{"compound": "LuBO3", "space_group": "P31", "method": "DD-RSH-CAM with spin-orbit coupling", "computed minimum direct energy gap less the fundamental gap with the dielectric-dependent range-separated hybrid DD-RSH-CAM [eV]": 0.05}